SrBiNbO5 (P21/c) / r2SCAN meta-GGA / E_form -2.6 eV/atom
HfTa2O7 (Pnma) / r2SCAN+rVV10 / volumetric mass density 9.46 g/cm3 / energy above the convex hull of competing phases 49 meV per atom / atomisation energy per atom 7.63 eV/atom
MnGa(AsO4)2 (C2) / HSE06 hybrid DFT / maximum magnetic moment on an individual atom 3.20 μB / μ_0M_s 0.25 T / min(E_non-FM) − EFM 0.0 meV per magnetic atom
Mn2Co2C (P4/mmm) / r2SCAN meta-GGA / shear modulus 99 GPa / Young's modulus 243 GPa
Zr4PtSi4 (C2/m) / r2SCAN meta-GGA / electrical resistivity at 300 K 41 micro-ohm cm
Al4GeC2 (P-3m1) / r2SCAN meta-GGA / E_form 0.1 eV/atom
Ni2Bi (Pmma) / the learned potential PET-OMATPES, at its own relaxed structure and not DFT's / equilibrium volume predicted by a machine-learned interatomic potential 19.55 Å^3/atom / E_f (MLIP energies, MLIP-relaxed geometries) 0.035 eV/atom / energy relative to competing phases from a machine-learning potential at its own optimized geometries 35 meV per atom
cobaltic oxide (C2/m) / HSE06 hybrid DFT / calculated lowest direct bandgap 2.76 eV
NiFeHfO5 (P21/c) / r2SCAN+U+rVV10 / volumetric mass density 7.55 g/cm3 / energy above the convex hull of competing phases 65 meV per atom
MnFe2NiAl2 (Amm2) / GGA-PBEsol / bulk elastic modulus 184 GPa
Ti2CO2 (P-6m2) / r2SCAN+rVV10 / E_form -2.2 eV/atom
FeGaGe2 (R-3m) / r2SCAN meta-GGA (remark: the magnetic order is undecided) / net magnetic moment μ 0.6 μ_B/atom
LaSc2Ge3 (P21/c) / r2SCAN meta-GGA / volumetric mass density 5.63 g/cm3 / energy above the convex hull of competing phases 78 meV per atom / atomisation energy per atom 4.78 eV/atom / N(EF) 0.53 per eV per atom
Mn3VO4 (Cmmm) / r2SCAN+U / volume 11 Å^3/atom
MnNbN (P4/nmm) / r2SCAN meta-GGA / shear modulus 122 GPa / Young's modulus 304 GPa
YRhWO6 (P21/c) / r2SCAN meta-GGA / E_form -2.4 eV/atom